Calculated properties

MS0 gives Ti3V2CrC6 (C2/m) a density of states within about 0.4 eV of the Fermi level of 0.397 states/eV per atom.
DFT (PBEsol) gives the (110) surface plane of Ba2SeTe (P4/mmm) (film 10.1 angstroms in thickness) an electron affinity of 2.66 eV.
DFT (r2SCAN) gives neutral ruthenium on the tantalum site (Ru_Ta) in TiTaRu6 (P4/mmm) (supercell size: 32 atoms) a mean outward shift of the defect site's first shell of neighbours of -0.055 Å and a largest shift of a host atom of 0.061 Å.
M06-SX gives GaGeS3 (P-31m) an onset of strong absorption (10 per μm) of 3.180 eV, a reflectance at 589 nm of 23.30 %, a refractive index at 589 nm of 2.866, an extinction coefficient at 589 nm of 0.000, a refractive index at 193 nm of 2.837 and an extinction coefficient at 193 nm of 1.694.
AM05 gives Cr substituting for Mo (next to 6 Se) in a sheet of NbMo2Se4Te2 (1 in 6) (remark: doubtful: the cells may differ in a second way, such as a distortion that only some of them made, so their differences needn't come from the stated change) a density of states within about 0.4 eV of the Fermi level of 0.551 states/eV per atom.
PET-OMat-S (machine-learned potential) predicts that Sr2PdAl (R3m) (remark: without LO-TO splitting) has a top optical phonon of 269 cm-1.
EAM (force field) gives the (110) surface plane of TiMo2Al (F-43m) (film 6.6 angstroms in thickness) a surface energy of 1.53 J/m2.
hybrid DFT (HSE06) gives the (110) surface of Fe5GaAl4 (P4/mmm) (6.0 Å film) a calculated band gap of 0.00 eV.
DFT (r2SCAN) predicts that a tungsten dopant on a zirconium site (W_Zr) (12-fold site) in Zr3Cu4Si4 (C2/m) (1 out of 9) has a lattice constant a of 7.494 Å, a lattice constant b of 12.98 Å, a lattice constant c of 3.867 Å, a mean distance from the doped site to its 12 nearest neighbours of 2.803 Å and a change in volume per atom of -1.404 %.
hybrid DFT (HSE06) gives a film with its surfaces parallel to the (11-20) planes of NbRuCo (ca. 8 Å thick) a density of states within about 0.2 eV of the Fermi level of 0.507 states/eV per atom.
DFT (PBEsol) gives a tin dopant on an indium site (Sn_In) in La3Ir8In (R3m) (1 out of 4) a density of states within about 0.4 eV of the Fermi level of 0.937 states/eV per atom.
DFT-LDA predicts that Bi substituting for Te (site 3 of 3) in BaAg2SiSTe3 (P1) (16.7% Bi) has a calculated gap between filled and empty levels of 0.000 eV.
HSE03 predicts that the (010) surface plane of Au4InSn2 (Pbam) (film 15.6 angstroms in thickness) has a density of states within about 0.2 eV of the Fermi level of 0.295 states/eV per atom.
DFT (r2SCAN) gives a bismuth dopant on a silicon site (Bi_Si) (site 4 of 4) in Si7C5Ge2 (I-4m2) (14.3% Bi-doped) a lattice constant a of 3.173 Å, a lattice constant c of 39.47 Å, a mean distance from the doped site to its 4 nearest neighbours of 2.726 Å and a change in volume per atom of 11.63 %.
hybrid DFT (HSE06) predicts that the (100) surface of Li2HgSiSe4 (I-42m) (14.3 Å film) has a calculated band gap of 1.65 eV.
DFT (r2SCAN) gives HfFe5 (F-43m) a lattice constant a of 6.838 Å, a density of 9.508 g/cm³, a mean distance to the nearest neighbour of 2.551 Å and a mean distance from Fe to its 6 nearest neighbours of 2.501 Å.
hybrid DFT (HSE06) gives a copper dopant on a cadmium site (Cu_Cd) in CdInAsS (R3m) (1 out of 7) a substitution energy of 1.63 eV.
rev-vdW-DF2 gives a neutral selenium vacancy defect (Vac_Se) (site 3 of 3) in W2SSe3 (Imm2) (24-atom supercell, referenced to the pure elements) (remark: doubtful: it includes the strain energy of another functional's geometry) a defect formation energy of 2.92 eV.
r²SCAN+rVV10 predicts that MnPd2O6 (P-31m) has a mean electron mass of 0.71 m_e.
DFT (r2SCAN) predicts that the (100) surface plane of CrRu3 (Imm2) (film 5.3 angstroms in thickness) (remark: doubtful: a missing or small moment may come from starting with too little spin, or none) has a density of states within about 0.2 eV of the Fermi level of 1.248 states/eV per atom.
rev-vdW-DF2 predicts that a film with its surfaces parallel to the (10-10) planes of CaBi (~13 Å thick, outermost Ca replaced by Ba) (remark: doubtful) has a work function of 1.77 eV.
PET-MAD-S 1.6 (machine-learned potential) gives a neutral zinc vacancy defect (Vac_Zn) (site 1 of 3) in CaZn11 (I4_1/amd) (24-atom simulation cell, Ca-rich chemical potentials) a defect formation energy of 0.52 eV.
DFT (PBEsol) predicts that Ca3Pd2Au7 (C2/m) (remark: doubtful: it relaxed to a cell whose proportions differ from the given one's by over 8%) has a bulk modulus of 112 GPa.
PET-OMat-S (machine-learned potential) gives Nb6SnGeC2 (Amm2) a shear modulus (Hill average) of 76.90 GPa, a Young's modulus (Hill average) of 201.8 GPa, a highest zone-centre vibration of the computed cell of 625.6 cm⁻¹, an energy of mixing from Nb3SnC and Nb3GeC in the Cmcm structure of 8.301 meV/atom, a Poisson's ratio (Hill average) of 0.312 and a longitudinal speed of sound in a polycrystal of 5.877 km/s.
hybrid DFT (HSE06) gives a titanium dopant on a zirconium site (Ti_Zr) (next to 6 Al, 7 Au and 1 Ni) in Zr2NiAu3Al2 (P3m1) (25% Ti-doped) a density of states within about 0.4 eV of the Fermi level of 0.369 states/eV per atom.
hybrid DFT (HSE06) gives neutral interstitial germanium (Ge_i) in Co3NiGe8 (C2) (36-atom supercell, referenced to the pure elements) (remark: doubtful: it includes the strain energy of another functional's geometry) a defect formation energy of 2.77 eV.
DFT (PBEsol) predicts that the (001) surface of Zr2RhNi6 (C2/m) (18.0 Å film) has a work function of 4.91 eV.
DFT (r2SCAN) gives TiPtO4 (I4_1md) a volume of 10.7 Å³/atom.
r²SCAN+D3(BJ) gives a manganese dopant on a bismuth site (Mn_Bi) in tellurobismuthite (Bi2Te3) (1 out of 14) a net spin moment of the cell of 4 μB and a largest spin moment on one atom of 4.339 μB.
DFT (PBEsol) gives Rh2Cu5 (C2/c) a volume of 12.1 Å³/atom.
hybrid DFT (HSE06) predicts that BeCu2Cl4 (I-42m) has a calculated band gap of 4.05 eV.
r²SCAN+rVV10 predicts that the (110) surface plane of RuPtNiAl3 (P4mm) (film 6.4 angstroms in thickness) has a work function of 4.92 eV.